Computed values

| compound | system | method | remark | isotropic ¹¹B hyperfine coupling a [MHz] | axial ¹¹B hyperfine coupling b (A∥ = a + 2b) [MHz] | quadrupole coupling eQVzz/h of ¹¹B [MHz] | net spin on the atom (in its Voronoi cell) [electrons] |
|---|---|---|---|---|---|---|---|
| c-BN | V_N-O_N associate, charge +1, spin 1/2, about Cs symmetry, nucleus: B with 3 N at 1.54 to 1.61 Å and 1 B at 1.93 Å, 1.93 Å from the atom with the most spin | DD-PBE0 on HSE06 geometries | this charge is never the stable one | 91.1 | 14.9 | 0.73 | 0.169 |